DFT results

With PBEsol on r2SCAN+rVV10 geometries, we obtain for a free-standing (001) film of 8 cation layers cut from antipolar orthorhombic (Pbca) ZrO2 (indexed on a 10.1 × 5.3 × 5.1 Å cell, bare) (remark: not checked against measurements) a surface formation energy (mean of both faces) of 1.68 J m-2, an E_rel (reference: bulk monoclinic P21/c) of 388.8 meV per cation, an energy of the parent bulk crystal relative to the bulk monoclinic (P21/c) phase of 41.0 meV per cation and a magnitude of the vacuum-level offset between the two faces of 0.00 eV.

With LDA on r2SCAN+rVV10 geometries, we obtain for an unsupported 7-cation-layer HfO2 (101) slab cleaved from the centrosymmetric orthorhombic Pbcn phase (indices in the a, b, c = 4.9, 5.7, 5.2 Å setting, adsorbate-free) (remark: not checked against measurements) a surface formation energy (mean of both faces) of 1.81 J m-2, an E_rel (reference: bulk monoclinic P21/c) of 844.3 meV per cation, an energy of the parent bulk crystal relative to the bulk monoclinic (P21/c) phase of 184.9 meV per cation and a magnitude of the vacuum-level offset between the two faces of 0.28 eV.

Calculations on a Pca2_1 Hf0.5Zr0.5O2 (111) slab in vacuum (5 cation layers) (P ∥ c, alt. Hf/Zr planes, F⁻ ads. on (+) face, O swapped for F on (−) face, 1 each per 45 Å²) with one-shot HSE06 on r2SCAN+rVV10 orbitals and geometries (remark: not checked against measurements) yield a surface formation energy (mean of both faces, relative to the crystal and free HF and H2O at 0 K) of 0.76 J m-2, a ΔE vs. bulk m-phase (P21/c) and free HF and H2O at 0 K of 281.9 meV per cation, an energy of the parent bulk crystal relative to the bulk monoclinic (P21/c) phase of 66.1 meV per cation, an energy change ΔE on adding charges to the faces of the bare film by uptake of HF and loss of H2O (per pair, negative when favoured) of -3.023 eV and an ionisation potential shift relative to the clean slab (measured from the bulk valence band maximum, averaged over the two faces) of 0.12 eV.